Computed values

formula; system; theory; remark; log10 of the rate constant of the reaction from the adsorbed state in s⁻¹ (250 °C)
bare cobalt(0001); "reaction Ru(tmm)(CO)3 → Ru(tmm)(CO)2* + CO* (Ru(tmm)(CO)3 = tricarbonyl(trimethylenemethane)ruthenium) at a full inhibitor layer of ethanol (bound by EtOH → C2H5O* + ½ H2; 5.4 per nm²), less one molecule per cell,, 1.47 nm² supercell, gas pressure 10 Pa"; transition-state theory on rev-vdW-DF2//r2SCAN+rVV10; "not checked against measurements; from a constrained structure, not a true saddle; the reference layer relaxed to a lower form; the top may be a constrained point on the way into the layer; with estimated vibrations"; 0.5